Simulation summary

r2SCAN gives an ordered alloy formed by replacing 1 out of every 16 Si atoms with Zn in Si in Fd-3m, no. 227 (neutral Si15Zn cell of symmetry F-43m, in tension along [111], other stresses relaxed) a distance between the Si-Si neighbours that the load stretches most (at 0% tensile strain) of 2.362 Å, a distance between the Si-Si neighbours that the load stretches most (at 1% tensile strain) of 2.376 Å, a distance between the Si-Si neighbours that the load stretches most (at 2.5% tensile strain) of 2.396 Å, a distance between the Si-Si neighbours that the load stretches most (at 5% tensile strain) of 2.433 Å, a distance between the Si-Si neighbours that the load stretches most (at 7.5% tensile strain) of 2.479 Å and a distance between the Si-Si neighbours that the load stretches most (at 10% tensile strain) of 2.534 Å.